## Mo2W2ReS9Te [Cm]
DFT (r2SCAN) results
remark: doubtful: it includes the strain energy of another functional's geometry
ΔH_mix relative to Mo4ReS9Te (Cm) and W4ReS9Te (Cm): 0.319 meV/atom

## IrRh [Pmmn], neutral Rh vacancy, 32-atom cell, Ir-rich
DFT (r2SCAN) results
E_form: 1.7 eV

## Cs2PdH4 [P42/mnm], (100) surface, 15.3 Å film
DFT (r2SCAN) results
conduction band minimum below the vacuum level: 1.2 eV

## monoclinic ScLiI4 [C2/m]
rVV10 results
volume per atom: 34 A^3/atom

## tetragonal Zn4Pd5Pt4 [I4/m], (1 1 0) surface, 6.8 Å thick film
DFT (PBEsol) results
DOS within ~0.2 eV of E_F: 0.600 states/eV per atom

## LaYO3 [P6/mmm], (10-11) surface, 4.0 Å film
hybrid DFT (HSE06) results
computed direct gap E_g,dir: 3.749 eV

## monoclinic Rh3NiTa2 [C2]
DFT (PBEsol) results
mean Rh–neighbor distance (12 nearest neighbors): 2.735 Å
mean Ni–neighbor distance (12 nearest neighbors): 2.729 Å

## monoclinic VAgF6 [C2/m], neutral vacant Ag site (Va_Ag), 32-atom host supercell
DFT (r2SCAN) results
total spin moment m_s of the cell: 1 μ_B
largest local magnetic moment (spin contribution): 0.277 μ_B

## orthorhombic NiRb2Sb2 [Cmcm], (1 0 0) surface, 14.7 Å thick film
hybrid DFT (HSE06) results
conduction band minimum below the vacuum level: 2.3 eV

## TiWN2 [P3m1], (11-20) surface, 7.6 Å film
r²SCAN+D3(BJ) results
work function φ: 3.7 eV

## Sn3Ge4Se2Te5 [Cm], Al substituting for Sn (site 2 of 3), 1 in 9
hybrid DFT (HSE06) results
computed widest DOS gap near the Fermi level E_F: 0.311 eV
computed HOMO-LUMO energy gap ΔE_HL: 0.000 eV

## rhombohedral molybdenum diboride, substitutional Fe impurity at the Mo site (FeMo), site fraction 1/8
hybrid DFT (HSE06) results
DOS within ~0.4 eV of E_F: 0.248 states/eV per atom